formula; system; functional; HfCl₂O exit angle relative to the normal as it clears the surface [°]; in-plane translational energy of HfCl₂O on leaving the surface [eV]; E_kin (rot. + vib.) of the outgoing HfCl₂O as it escapes the surface [eV]; kinetic energy of the substrate when the HfCl₂O group clears the surface [eV]; largest substrate-atom displacement u_max at the instant the emitted HfCl₂O gets clear [Å]
monoclinic HfO₂(1̄11), initially bare, with O replaced by 2 Cl at 0.8 per nm²; recoil ejection of Hf from the surface, kick along the outward normal to the Hf atom, which has 5 Hf-O and 2 Hf-Cl bonds to the surface and lies 1.77 Å below the highest atom, 1.31 nm² cell at 0 K, one trajectory after a recoil of 25.53 eV; r²SCAN molecular dynamics; 19; 0.57; 2.26; 3.69; 0.80